1. wurtzite GaN (P63mc), interstitial N next to interstitial N, charge +1, spin 1/2, about C1 symmetry, nucleus: Ga with 4 N at 1.85 to 2.01 Å and 2 Ga at 2.72 to 2.73 Å, 1.85 Å from the atom with the most spin: r2SCAN on HSE06 geometries (remark: the sign means little, as η is near 1) e²qQ/h for ⁶⁹Ga 52.7 MHz